At the band alignment (HSE06, as a correction to r2SCAN+rVV10) level, delafossite NdCuO2 (01-12) (against: GaAs) (remark: 4f levels left out) shows a barrier for electrons from GaAs by HSE06 at the most stable face of 2.21 eV, a barrier for holes from GaAs by HSE06 at the most stable face of 0.11 eV and a limiting barrier from GaAs by HSE06 of 0.11 eV.